First-principles data

PBEsol run on Ga2BiAlO6 (Cm, monoclinic) finished: average of the 6 shortest interatomic distances from the Bi site = 2.320 Å
PBE run on BiCu2InO4 (P2/m, monoclinic) finished: average of the 6 shortest interatomic distances from the Bi site = 2.399 Å
PBE run on NbBiO5 (Cc, monoclinic) finished: average of the 6 shortest interatomic distances from the Bi site = 2.146 Å
PBE run on TaNb3As2Bi2 (Cm, monoclinic) finished: average of the 6 shortest interatomic distances from the Bi site = 2.911 Å